Calculated properties

The reaction Si-Si + NH3 → Si-NH2 + H-Si of one molecule with one Si-Si bond in a-SiOₓ (x = 1.75, Si40O70 model) (at one 2.32 Å bond picked as typical, with the attacked Si bonded to 3 O and 1 Si, and the leaving Si to 2 O and 2 Si at angles of 106°, 106° and 117° to the bond) was studied in r²SCAN on r²SCAN+rVV10 geometries (remark: the same calculation in r2SCAN+rVV10 missed its lab check on reaction energies; the glass is a bond-switching model; other bonds change too), where its reaction energy (from the free gas and the empty glass, negative if favourable) equals 0.38 eV. the reaction SiH2I2* → SiHI2* + H* on Si-terminated Mo3Si(110) precovered with 5.9 I per nm² (1.35 nm² cell) was studied in RPBE//rev-vdW-DF2 (remark: not checked against measurements; the layer rearranges into a higher form than its reference, and a lower one may exist), where its reaction energy (each species adsorbed separately) equals 1.79 eV. Within rev-vdW-DF2, the reaction CH3N(CH)CH2* → CH3NCH2* + CH* on Al-terminated NiAl(100) (remark: not checked against measurements) is found to have a reaction energy (each species adsorbed separately) of -0.54 eV. Within rev-vdW-DF2, the decomposition of surface-bound CHCCCHCHO to surface-bound CHCCCHCO and hydrogen adatom on Rh(100) (remark: not checked against measurements) is found to have a reaction energy (each species adsorbed separately) of -0.41 eV. N2H4(ads) → NH2NH(ads) + H(ads) on MeCp-covered Ru(0001) (1.9 MeCp/nm²) (1.59 nm² cell) was studied in RPBE//rev-vdW-DF2 (remark: not checked against measurements), where its reaction energy (each species adsorbed separately) equals -0.52 eV. Within r²SCAN+rVV10, the reaction NH* → N* + H* (decomposition of an adsorbed fragment; the group's H moves to a surface Ge atom that is bonded to its site) bridging neighbouring atoms of two dimers in one row (Si and Si) on otherwise clean pseudomorphic Si0.5Ge0.5(001)-2×1 on Si (−2.0% in-plane strain) (2.36 nm² cell) (remark: not checked against measurements; one random arrangement of the alloy; the surface rearranged as it relaxed) is found to have a reaction energy of 0.62 eV and a reaction energy (to the product, at the best site found) of 0.41 eV. Within optB88-vdW//rev-vdW-DF2, the elementary step CH3C(O)CHCCH2* → CH3CCHCCH2* + O* on the Al/Cu-terminated η2-CuAl(001) surface, with cell axes ordered b < c < a (remark: not checked against measurements) is found to have a reaction energy (each species adsorbed separately) of -0.52 eV. the reaction Mo((CH3)3CN)2Cl* + Al(CH3)3Cl* → Mo((CH3)3CN)2(CH3)Cl* + Al(CH3)2Cl* on Mo(110) was studied in rev-vdW-DF2 (remark: this method puts whole depositions too far uphill; a pose with a barely broken bond is lower; a ligand is bound by another atom than usual), where its reaction energy (each species adsorbed separately) equals -1.01 eV. Within r²SCAN+rVV10//rev-vdW-DF2, the reaction HCHO* → HCO* + H* on Ir(111) precovered with 1.9 (Cp) per nm² (1.61 nm² cell) (remark: not checked against measurements; the layer has a lower arrangement that the search missed) is found to have a reaction energy (each species adsorbed separately) of -0.67 eV. Within optB88-vdW//rev-vdW-DF2, the reaction Ru(Me-amd)(CO)* → Ru(CO)* + Me-amd* on Al/Ru-terminated RuAl(110) (Me-amd: N,N'-dimethylacetamidinate) (remark: this method puts whole depositions too far uphill) is found to have a reaction energy (each species adsorbed separately) of 0.50 eV. Within rev-vdW-DF2, the cleavage of one H atom from adsorbed CH3C(O)CHCCH to form CH2C(O)CHCCH* and H* on the Sc/Si termination of ScSi(010) (axes chosen so that c < a < b) (remark: not checked against measurements) is found to have a reaction energy (each species adsorbed separately) of 0.09 eV. SiH2SiH2SiH2(ads) → SiH2SiH2(ads) + SiH2(ads) on Mo5Si3(110) with Si termination was studied in optB88-vdW//rev-vdW-DF2 (remark: not checked against measurements), where its reaction energy (each species adsorbed separately) equals 0.24 eV. Within r²SCAN+rVV10, the reaction GeCl3* → GeCl2* + Cl* (decomposition of an adsorbed fragment; the group's Cl moves to a surface Ge atom that is two bonds from its site, and its Ge atom bonds to a surface Ge atom that is two bonds from its site) at the two atoms of one dimer (Ge-GeCl3 and Ge-Cl) on Ge(001)-(2×1), bare except at the reaction site (2.56 nm² cell) (remark: not checked against measurements) is found to have a reaction energy (to the product, at the best site found) of -0.49 eV. Within rev-vdW-DF2, Hf(NH)F2* dissociation into HfF2* and NH* on the Hf/N-terminated HfN(100) surface (remark: this method puts whole depositions too far uphill) is found to have a reaction energy (each species adsorbed separately) of 1.44 eV. the elementary step SiCl2I2* → SiCl2I* + I* at the Co/Si-terminated (110) surface of CoSi2 was studied in rev-vdW-DF2 (remark: not checked against measurements), where its reaction energy (each species adsorbed separately) equals -1.51 eV. Within HSE06-D3(BJ)//r²SCAN+rVV10, the reaction N-H* + N-Sn(NMe2)3* → (N)2Sn(NMe2)2* + HNMe2 (later ligand exchange; following N-H* + Sn(NMe2)4 → N-Sn(NMe2)3* + HNMe2; the grafted Sn is bonded to one NH of the surface) on (0001)-oriented beta-Si3N4 with surface concentrations of 6.0 NH2/nm2 and 6.0 NH/nm2 (1.50 nm² cell) (remark: not checked against measurements) is found to have a reaction energy (to the separated products, at the best site found) of 0.36 eV. Within PBE0-D3(BJ) on r²SCAN+rVV10 geometries, the reaction Al-N + CH3OH → Al-OCH3 + H-N of one molecule with one Al-N bond in amorphous AlN (at one 1.83 Å bond picked for a low product, with the attacked Al bonded to 4 N, and the leaving N to 3 Al at angles of 116° and 136° to the bond) (remark: the same calculation in r2SCAN+rVV10 missed its lab check on reaction energies; a learned potential made the glass; other bonds change too; the search is unsure in glasses with a metal; the molecule falls apart with no barrier) is found to have a reaction energy (from the free gas and the empty glass, negative if favourable) of 0.68 eV. the elementary step SiH3Cl* → SiH3* + Cl* on CoSi(100) (Co/Si termination, CH2CHCH2 precoverage 3.4 nm⁻²) (1.17 nm² cell) was studied in r²SCAN+rVV10//rev-vdW-DF2 (remark: not checked against measurements; the layer rearranges into a higher form than its reference, and a lower one may exist; it may split as it lands; the slab's lower magnetic state isn't used), where its reaction energy (each species adsorbed separately) equals -0.36 eV. Within rev-vdW-DF2, the reaction SiH3CH3* → CH3* + SiH3* on Ru/Si-terminated CsCl-type RuSi(110) precovered with 14.4 Si per nm² (0.97 nm² cell) (remark: not checked against measurements; the surface itself rearranges; the layer rearranges into a higher form than its reference, and a lower one may exist) is found to have a reaction energy (each species adsorbed separately) of -0.45 eV. the reaction Hf(CH3NCH2)(N(CH3)2)2(Cp)* → Hf(N(CH3)2)2(Cp)* + CH3NCH2* on Si-terminated HfSi(210) (axes b < c < a) was studied in rev-vdW-DF2 (remark: this method puts whole depositions too far uphill), where its reaction energy (each species adsorbed separately) equals -0.93 eV. The reaction NH3(g) + C2H5* → NH2* + C2H6(g) (exchange with a surface group; the molecule's H atom bonds to the surface group's C atom, and the rest of the molecule stays on the surface) at a surface Ga atom on otherwise H-terminated GaN(0001) (H on three top atoms in four, a neighbouring Ga bears H, 1.05 nm² cell) was studied in RPBE//r²SCAN+rVV10 (remark: not checked against measurements), where its reaction energy (from the separated reactants to the adsorbed products, before desorption) equals -0.28 eV and its desorption energy of the gaseous product equals -0.58 eV. the decomposition of surface-bound CHNH to surface-bound HCN and hydrogen adatom on Pt(111) was studied in optB88-vdW//rev-vdW-DF2 (remark: not checked against measurements), where its reaction energy (each species adsorbed separately) equals 0.54 eV. Within r²SCAN+rVV10//rev-vdW-DF2, C–SiI2 bond scission in cyclo[CH(SiI2)CHCHCHCH]* giving (Cp)* + SiI2* on Mo/Si-terminated tetragonal MoSi2(110) (remark: not checked against measurements) is found to have a reaction energy (each species adsorbed separately) of 0.50 eV. the reaction CH2NCHCH* → CHCHN* + CH2* on Al-terminated Ni2Al3(10-11) was studied in r²SCAN+rVV10//rev-vdW-DF2 (remark: not checked against measurements), where its reaction energy (each species adsorbed separately) equals -0.99 eV.